DFT results

compound & system & theory & remark & result \\
\hline
single gas-phase pair of neutral Br and Re atoms & ΔE = E$_{pair}$ − ΣE_atom, lowest electronic state identified & scalar-relativistic Hartree-Fock & not checked against measurements & interaction energy (0.35 Å apart) 8958.8 eV; interaction energy (0.4 Å apart) 6133.4 eV; interaction energy (0.45 Å apart) 4330.3 eV; interaction energy (0.5 Å apart) 3101.7 eV; interaction energy (0.6 Å apart) 1621.7 eV; interaction energy (0.7 Å apart) 910.1 eV \\
zinc-blende GaAs & point defect Ge$_\text{As}$, defects of charge -1 at 1 × 10²⁰ cm⁻³, no scattering by free electrons or holes & HSE06 (partly with r2SCAN force constants) + T-matrix and Boltzmann transport & the same calculation in r2SCAN missed its lab check on dopants that give free carriers; the change in the bonds probably reaches beyond the atoms calculated & lattice thermal conductivity at 300 K (with only the defect's mass change) 46.2 W/(m K) \\
gaseous SiH3O & name: siloxy radical & r2SCAN-D4//ωB97X-D3(BJ) & not checked against measurements & vertical ionization energy 11.02 eV; adiabatic ionization energy (the cation is rearranged) 6.39 eV; vertical electron affinity 2.58 eV; anion vertical detachment energy 3.40 eV \\
Ir(111) with one fcc-bound O atom per four top-layer Ir atoms (2×2 periodicity) & surface O atom (bonded to Ir, and to Si of the adsorbate; 0.8 Å above the adsorbate-free surface's top heavy atom) beside reacted Si(OEt)4 (split into C6H15O3Si (on Ir and O) and C2H5O (on Ir)), areal coverage of 0.98 per square nanometer & PBEsol ΔSCF on r2SCAN+rVV10 geometries & its lab check passed, but had no case like this; other products may be lower & core-level O 1s binding energy (from the Fermi level, calibrated to one measured line) 529.70 eV \\
an extra Co atom in amorphous GeSe2 & charge 0, mean over cells & r2SCAN meta-GGA & a learned potential made the glass; charge or spin leaves the guest in some cells; an electronic state is unsure & Bader charge of Co (at the transition state of migration) 0.62 e; net spin moment (at the transition state of migration) 2.3 μB; distance from Co to its nearest atom (at the transition state of migration) 2.32 Å; strain energy of the glass (at the transition state of migration) 1.45 eV \\
amorphous SiO2 with 4.1 OH per nm² & reaction O-H* + AlMe3 → O-AlMe2* + CH4 (AlMe3 = trimethylaluminium), 1.45 nm² cell & HSE06-D3(BJ)//r2SCAN+rVV10 & not checked against measurements; one patch of a glass that a learned potential made; the slab has a lower form & reaction energy (from the separated reactants to the adsorbed products) -2.68 eV; reaction energy (from the separated reactants to the separated products) -2.44 eV; desorption energy of the gaseous product 0.24 eV \\
an isolated pair of neutral V and Ir atoms & lowest electronic state found, the interaction energy over the bare nuclei's repulsion & scalar-relativistic r2SCAN & not checked against measurements; r2SCAN's free V atom has a configuration that isn't the lowest in CCSD(T); lacks spin-orbit coupling, which matters here & screening function (1 Å apart) 0.00520; screening function (1.1 Å apart) 0.00336; screening function (1.2 Å apart) 0.00210; screening function (1.3 Å apart) 0.00123; screening function (1.4 Å apart) 0.000635; screening function (1.5 Å apart) 0.000247 \\
a-MoO$_3$ with 4.1 OH/nm² (Mo native oxide model) & reaction O-[C6H11]* + HfCl4 → O-HfCl3* + [C6H11]Cl at a full inhibitor layer of 3-hexyne (bound by hexyne + H* → C6H11*; 2.7 per nm²), lateral cell area 1.46 nm², under 10 Pa of gas & transition-state theory on optB88-vdW//r2SCAN+rVV10 & not checked against measurements; from a constrained structure, not a true saddle; its electronic state is in doubt; one patch of a glass that a learned potential made; other bonds change too; with estimated vibrations & log10 of the net rate per site in s⁻¹, ignoring competing reactions (150 °C) 1.5; log10 of the net rate per site in s⁻¹, ignoring competing reactions (250 °C) 1.2; log10 of the net rate per site in s⁻¹, ignoring competing reactions (350 °C) 0.9 \\
amorphous InZnO_x (In/Zn = 1/3) & defectless & HSE06 on r2SCAN geometries & such values missed their lab check; a learned potential made the glass & mean size of the quadrupole coupling C_Q of ⁶⁷Zn (highest of 4 quenched samples) 21.7 MHz; scatter (1σ) of the mean size of the quadrupole coupling C_Q of ⁶⁷Zn (over 4 quenched samples) 0.6 MHz \\
elementary step CH$_3$C(CH$_3$)C(CH$_3$)CH$_3$* + * → CH$_3$C(CH$_2$)C(CH$_3$)CH$_3$* + H* on Ru(0001) & - & rev-vdW-DF2 & - & C-H distance in the transition state (breaking bond) 1.36 Å; magnitude of the transition state's imaginary frequency (rigid slab) 490 cm-1; net Bader charge on the adsorbate in the transition state -0.22 e; zero-point correction to the forward barrier -0.11 eV \\
protolytic ligand substitution of TaCl$_5$(g) with CH$_3$CH(CH$_3$)OH(g) that produces Ta(CH$_3$CH(CH$_3$)O)Cl$_4$(g) and releases HCl(g) & - & transition-state theory with Eckart tunneling on PW6B95-D3(BJ)//ωB97X-D3(BJ) & the same calculation in ωB97M-V missed its lab check on rates; overstated, as the saddle lies below the reactants & log10 of the rate constant in cm³ molecule⁻¹ s⁻¹ (100 °C, high-pressure limit) -13.6; log10 of the rate constant in cm³ molecule⁻¹ s⁻¹ (200 °C, high-pressure limit) -13.9; log10 of the rate constant in cm³ molecule⁻¹ s⁻¹ (300 °C, high-pressure limit) -14.1; log10 of the rate constant in cm³ molecule⁻¹ s⁻¹ (400 °C, high-pressure limit) -14.2 \\
Si$_2$H$_6$(ads) on clean Ti(0001) & coverage 0.84 per nm², reacted: split into Si2H2 (on Ti) and 4 × H (on Ti), 4 Si-H bonds opened & r2SCAN+rVV10 & the slab's magnetism is unchecked; the slab's magnetism is probably much exaggerated; some Bader basins are ill defined & net Bader charge on the adsorbate's original atoms -4.74 e \\